{"compound": "chlorinated m-HfO2(-111) with 9.2 Cl/nm²", "system": "reaction Hf* + CNCH3(g) → Hf(CNCH3)* at a top Hf atom (originally bonded to 4 O and 3 Cl), simulation cell with a 1.31 nm² cross-section parallel to the surface", "method": "r2SCAN+rVV10", "remark": "not checked against measurements; includes the strain of a crowded layer; may include a rearrangement of the surface", "reaction energy of the ligand's uptake [eV]": -1.46}
{"compound": "α-cristobalite SiO2(101) surface with 4.9 single silanol groups/nm²", "system": "reaction O-GaMe2* + tBuOH → O-GaMe(OtBu)* + CH4 (co-reactant's ligand exchange; following O-H* + GaMe3 → O-GaMe2* + CH4; the grafted Ga is bonded to one O and one OH of the surface), calculated in a cell of 1.63 square nanometers", "method": "rev-vdW-DF2//r2SCAN+rVV10", "remark": "r2SCAN+rVV10 missed its lab check on barriers", "activation barrier (from the adsorbed state) [eV]": 1.12, "transition-state energy (relative to the separated reactants) [eV]": 0.14, "reverse barrier (from the adsorbed products) [eV]": 1.04}